{"formula": "Zn-doped stepped Mo(321) (one dopant atom on the Mo site 4.0 Å below the surface)", "xc": "rev-vdW-DF2", "z(Zn) − z(top atoms of clean surface) [Å]": -4.03, "off-site displacement of Zn [Å]": 0.03, "distance from the zinc atom to its nearest molybdenum neighbor [Å]": 2.74, "atoms-in-molecules (AIM) charge of zinc [e]": -0.13, "largest shift in a host atom's position [Å]": 0.07}
{"formula": "Zn substituting for one Cu atom at a depth of 1.0 Å in Al-terminated θ-CuAl₂(001)", "xc": "rev-vdW-DF2", "z(Zn) − z(top atoms of clean surface) [Å]": -0.71, "off-site displacement of Zn [Å]": 0.27, "distance from the zinc atom to its nearest aluminum neighbor [Å]": 2.56, "distance from the zinc atom to its nearest copper neighbor [Å]": 2.64, "atoms-in-molecules (AIM) charge of zinc [e]": -1.27, "largest shift in a host atom's position [Å]": 0.19}
{"formula": "single Zn_Si defect 1.9 Å beneath the Si-terminated TaSi₂(101̄2) surface", "xc": "rev-vdW-DF2", "z(Zn) − z(top atoms of clean surface) [Å]": -2.00, "off-site displacement of Zn [Å]": 0.12, "distance from the zinc atom to its nearest silicon neighbor [Å]": 2.53, "distance from the zinc atom to its nearest tantalum neighbor [Å]": 2.63, "atoms-in-molecules (AIM) charge of zinc [e]": -0.20, "largest shift in a host atom's position [Å]": 0.10}
{"formula": "Zn in place of one Rh atom 2.3 Å below the Al/Rh-terminated RhAl(110) surface", "xc": "rev-vdW-DF2", "z(Zn) − z(top atoms of clean surface) [Å]": -2.04, "off-site displacement of Zn [Å]": 0.21, "distance from the zinc atom to its nearest aluminum neighbor [Å]": 2.65, "distance from the zinc atom to its nearest rhodium neighbor [Å]": 2.74, "atoms-in-molecules (AIM) charge of zinc [e]": -0.20, "largest shift in a host atom's position [Å]": 0.26}
{"formula": "one zinc atom incorporated on the nickel sublattice of NiSi₂ at 3.8 Å below the silicon-terminated (111) face", "xc": "rev-vdW-DF2", "z(Zn) − z(top atoms of clean surface) [Å]": -3.72, "off-site displacement of Zn [Å]": 0.09, "distance from the zinc atom to its nearest silicon neighbor [Å]": 2.46, "atoms-in-molecules (AIM) charge of zinc [e]": -0.24, "largest shift in a host atom's position [Å]": 0.21}
{"formula": "single Zn dopant replacing a host atom 1.8 Å under the Rh(100) surface", "xc": "rev-vdW-DF2", "z(Zn) − z(top atoms of clean surface) [Å]": -1.87, "off-site displacement of Zn [Å]": 0.04, "distance from the zinc atom to its nearest rhodium neighbor [Å]": 2.65, "atoms-in-molecules (AIM) charge of zinc [e]": 0.49, "largest shift in a host atom's position [Å]": 0.03}
{"formula": "Zn in place of one Si atom 2.6 Å below the Si-terminated MnP-type RhSi(011) surface", "case": "axes b < a < c", "xc": "rev-vdW-DF2", "z(Zn) − z(top atoms of clean surface) [Å]": -2.47, "off-site displacement of Zn [Å]": 0.11, "distance from the zinc atom to its nearest rhodium neighbor [Å]": 2.51, "distance from the zinc atom to its nearest silicon neighbor [Å]": 2.68, "atoms-in-molecules (AIM) charge of zinc [e]": 0.39, "largest shift in a host atom's position [Å]": 0.26}
{"formula": "Zn in place of one Ni atom in the top plane of the ferromagnetic Ni(111) surface", "xc": "rev-vdW-DF2", "z(Zn) − z(top atoms of clean surface) [Å]": 0.25, "off-site displacement of Zn [Å]": 0.25, "distance from the zinc atom to its nearest nickel neighbor [Å]": 2.50, "atoms-in-molecules (AIM) charge of zinc [e]": 0.23, "change in the slab's magnetic moment [μB]": -1.5, "largest shift in a host atom's position [Å]": 0.02}
{"formula": "Zn_Al defect 4.4 Å beneath the Al/Ir-terminated (110) surface of IrAl", "xc": "rev-vdW-DF2", "z(Zn) − z(top atoms of clean surface) [Å]": -4.41, "off-site displacement of Zn [Å]": 0.01, "distance from the zinc atom to its nearest iridium neighbor [Å]": 2.59, "distance from the zinc atom to its nearest aluminum neighbor [Å]": 3.00, "atoms-in-molecules (AIM) charge of zinc [e]": 0.52, "largest shift in a host atom's position [Å]": 0.04}
{"formula": "Zn in place of one Co atom in the top plane of the ferromagnetic Co(0001) surface", "xc": "rev-vdW-DF2", "z(Zn) − z(top atoms of clean surface) [Å]": 0.38, "off-site displacement of Zn [Å]": 0.38, "distance from the zinc atom to its nearest cobalt neighbor [Å]": 2.52, "atoms-in-molecules (AIM) charge of zinc [e]": 0.10, "change in the slab's magnetic moment [μB]": -2.3, "largest shift in a host atom's position [Å]": 0.03}
{"formula": "substitutional Zn at the Ti site 1.0 Å below the Si-terminated C54-TiSi₂(111) surface", "case": "unit cell with a < b < c", "xc": "rev-vdW-DF2", "remark": "the clean surface is partly reconstructed", "z(Zn) − z(top atoms of clean surface) [Å]": -0.83, "off-site displacement of Zn [Å]": 0.32, "distance from the zinc atom to its nearest silicon neighbor [Å]": 2.49, "distance from the zinc atom to its nearest titanium neighbor [Å]": 2.98, "atoms-in-molecules (AIM) charge of zinc [e]": 0.14, "largest shift in a host atom's position [Å]": 0.41}
{"formula": "Zn in place of one Ni atom 5.0 Å below the Ni/Si-terminated NiSi(010) surface", "case": "axes b < a < c", "xc": "rev-vdW-DF2", "z(Zn) − z(top atoms of clean surface) [Å]": -4.93, "off-site displacement of Zn [Å]": 0.09, "distance from the zinc atom to its nearest silicon neighbor [Å]": 2.40, "distance from the zinc atom to its nearest nickel neighbor [Å]": 2.61, "atoms-in-molecules (AIM) charge of zinc [e]": 0.07, "largest shift in a host atom's position [Å]": 0.18}
{"formula": "single Zn dopant replacing a host atom 2.4 Å under the Al(111) surface", "xc": "rev-vdW-DF2", "z(Zn) − z(top atoms of clean surface) [Å]": -2.38, "off-site displacement of Zn [Å]": 0.02, "distance from the zinc atom to its nearest aluminum neighbor [Å]": 2.84, "atoms-in-molecules (AIM) charge of zinc [e]": -0.52, "largest shift in a host atom's position [Å]": 0.02}